compound; symmetry; case; method; volume [A^3/atom]
tetragonal ordered Ge0.5Si2.5N4; I-4, No. 82; +0.8% biaxial strain in the (001) plane; GFN1-xTB (tight binding); 11